{"formula": "tetragonal SnZnO2", "sg": "P4mm", "case": "at 1.5 GPa", "xc": "DFT-LDA", "density of states within about 0.4 eV of the Fermi level [states/eV per atom]": 0.135}
{"formula": "orthorhombic CuAl5", "sg": "Pmmn", "case": "at 3 GPa", "xc": "r2SCAN meta-GGA", "density of states within about 0.4 eV of the Fermi level [states/eV per atom]": 0.365}
{"formula": "Sn", "sg": "Imma", "xc": "DFT (PBE)", "density of states within about 0.4 eV of the Fermi level [states/eV per atom]": 0.515}
{"formula": "hexagonal TaMn6Al3As3", "sg": "P-6m2", "case": "-3.6% biaxial strain in the (0001) plane", "xc": "DFT (PBEsol)", "density of states within about 0.4 eV of the Fermi level [states/eV per atom]": 0.842, "spin polarisation near the Fermi level [%]": 23.19, "largest spin moment on one atom [μB]": 1.676, "energy relative to the unstrained cell [meV/atom]": 48.20, "mean in-plane stress, positive in tension [GPa]": -15.94}
{"formula": "orthorhombic NbW3Se8", "sg": "Imm2", "case": "-4.5% uniaxial strain along [001], other dimensions held", "xc": "optB88-vdW", "remark": "doubtful", "density of states within about 0.4 eV of the Fermi level [states/eV per atom]": 0.289}
{"formula": "hexagonal WCu5", "sg": "P6322", "case": "at 3 GPa", "xc": "LAK", "density of states within about 0.4 eV of the Fermi level [states/eV per atom]": 0.574}
{"formula": "hexagonal MgMn6Sn6", "sg": "P6/mmm", "case": "no spin", "xc": "DFT (PBE)", "remark": "doubtful", "density of states within about 0.4 eV of the Fermi level [states/eV per atom]": 1.560}
{"formula": "Cu2AsCl", "sg": "P-6m2", "case": "at 8 GPa", "xc": "r2SCAN+D3(BJ)", "density of states within about 0.4 eV of the Fermi level [states/eV per atom]": 0.251}
{"formula": "orthorhombic Ag5NiSn2", "sg": "Pmmn", "case": "+1.6% biaxial strain in the (100) plane", "xc": "DFT (PBE)", "density of states within about 0.4 eV of the Fermi level [states/eV per atom]": 0.397}
{"formula": "hexagonal Laves phase ScOs2", "case": "+0.5% uniaxial strain along [1-100]", "xc": "DFT (PBE)", "density of states within about 0.4 eV of the Fermi level [states/eV per atom]": 0.928}
{"formula": "trigonal Ag9In2Sn", "sg": "P-3m1", "xc": "DFT (PBEsol)", "density of states within about 0.4 eV of the Fermi level [states/eV per atom]": 0.291}
{"formula": "tetragonal CoIn3", "sg": "P42/mnm", "case": "-1.5% biaxial strain in the (001) plane", "xc": "AM05", "density of states within about 0.4 eV of the Fermi level [states/eV per atom]": 0.442}
{"formula": "tetragonal Hf2NbTiO8", "sg": "P-4m2", "xc": "r2SCAN+rVV10", "remark": "doubtful", "density of states within about 0.4 eV of the Fermi level [states/eV per atom]": 0.288, "spin polarisation near the Fermi level [%]": 36.05}
{"formula": "orthorhombic Mo2C (molybdenum hemicarbide)", "sg": "Pbcn", "case": "+1% biaxial strain in the (001) plane", "xc": "DFT-LDA", "density of states within about 0.4 eV of the Fermi level [states/eV per atom]": 0.568, "energy relative to the unstrained cell [meV/atom]": 4.381, "mean in-plane stress, positive in tension [GPa]": 5.642}
{"formula": "tetragonal Pt8In2Te", "sg": "P4/mmm", "case": "-4.5% biaxial strain in the (001) plane", "xc": "DFT (PBEsol)", "density of states within about 0.4 eV of the Fermi level [states/eV per atom]": 0.485, "energy relative to the unstrained cell [meV/atom]": 52.30, "mean in-plane stress, positive in tension [GPa]": -12.24}
{"formula": "monoclinic HfZrTi4N6", "sg": "C2", "case": "+1.12% shear strain between [001] and [010]", "xc": "rev-vdW-DF2", "density of states within about 0.4 eV of the Fermi level [states/eV per atom]": 0.410}
{"formula": "Hf6NbC4N3", "sg": "R3m", "case": "-1% biaxial strain in the (11-20) plane", "xc": "r2SCAN meta-GGA", "density of states within about 0.4 eV of the Fermi level [states/eV per atom]": 0.198, "energy relative to the unstrained cell [meV/atom]": 4.282, "mean in-plane stress, positive in tension [GPa]": -5.861}
{"formula": "Fe4GaS8", "sg": "F-43m", "xc": "r2SCAN meta-GGA", "remark": "not the ground state", "density of states within about 0.4 eV of the Fermi level [states/eV per atom]": 0.317, "spin polarisation near the Fermi level [%]": 43.47, "largest spin moment on one atom [μB]": 1.808}
{"formula": "trigonal TaNbSSe3", "sg": "P3m1", "case": "+3% biaxial strain in the (0001) plane, other dimensions held", "xc": "PBE+D3(BJ)", "remark": "doubtful", "density of states within about 0.4 eV of the Fermi level [states/eV per atom]": 0.703}
{"formula": "trigonal TaSi3C4", "sg": "P3m1", "xc": "DFT (PBE)", "density of states within about 0.4 eV of the Fermi level [states/eV per atom]": 0.158}
{"formula": "monoclinic ordered Zr0.25Hf0.75Si", "sg": "Pm", "xc": "DFT (PBEsol)", "density of states within about 0.4 eV of the Fermi level [states/eV per atom]": 0.276, "energy relative to the Cmc21 order with 40% unlike pairs [meV/atom]": 0.092}
{"formula": "orthorhombic TiMoRu2Si2", "sg": "Pmc21", "case": "on the lattice of TiMoCo2Si2", "xc": "DFT (PBEsol)", "density of states within about 0.4 eV of the Fermi level [states/eV per atom]": 0.696}
{"formula": "cubic CdHgV4O8", "sg": "F-43m", "xc": "DFT (PBE)", "remark": "not the ground state; doubtful", "density of states within about 0.4 eV of the Fermi level [states/eV per atom]": 0.707, "spin polarisation near the Fermi level [%]": 95.23}
{"formula": "trigonal Al2B4N5Sb", "sg": "P3m1", "xc": "DFT-LDA", "remark": "doubtful: the k-mesh, or the interpolation on it, may be too coarse", "density of states within about 0.4 eV of the Fermi level [states/eV per atom]": 0.132}
{"formula": "Zr2Ti2Pt3Si5", "sg": "C2", "xc": "SCAN", "density of states within about 0.4 eV of the Fermi level [states/eV per atom]": 0.571}
{"formula": "hexagonal ZrTaN2", "sg": "P-6", "xc": "DFT (PBEsol)", "remark": "doubtful", "density of states within about 0.4 eV of the Fermi level [states/eV per atom]": 0.406}
{"formula": "Ti6AgAu", "sg": "I4/mmm", "xc": "optB86b-vdW", "density of states within about 0.4 eV of the Fermi level [states/eV per atom]": 1.591, "spin polarisation near the Fermi level [%]": -1.14, "largest spin moment on one atom [μB]": 0.116}
{"formula": "rhombohedral ordered Zr0.75Ti0.25Zn2", "sg": "R3m", "case": "+2.25% uniaxial strain along [0001], other dimensions held", "xc": "DFT-LDA", "density of states within about 0.4 eV of the Fermi level [states/eV per atom]": 1.025}
{"formula": "WPO5", "sg": "Pnma", "case": "+1% uniaxial strain along [010]", "xc": "DFT (PBEsol)", "remark": "doubtful", "density of states within about 0.4 eV of the Fermi level [states/eV per atom]": 0.364}
{"formula": "tetragonal Ba2FeNbO6 (barium ferroniobate)", "sg": "P4/mmm", "case": "spins ferromagnetic", "xc": "DFT (PBEsol)", "density of states within about 0.4 eV of the Fermi level [states/eV per atom]": 0.212, "spin polarisation near the Fermi level [%]": -36.31, "largest spin moment on one atom [μB]": 3.251}
{"formula": "In2Os2O7", "sg": "Fd-3m", "case": "on the lattice of Bi2Os2O7", "xc": "r2SCAN meta-GGA", "density of states within about 0.4 eV of the Fermi level [states/eV per atom]": 0.287, "spin polarisation near the Fermi level [%]": -93.36, "largest spin moment on one atom [μB]": 1.624}
{"formula": "Cu2FeSnSe4", "sg": "I-42m", "case": "+1% biaxial strain in the (001) plane", "xc": "DFT-LDA", "density of states within about 0.4 eV of the Fermi level [states/eV per atom]": 0.448, "largest spin moment on one atom [μB]": 2.883}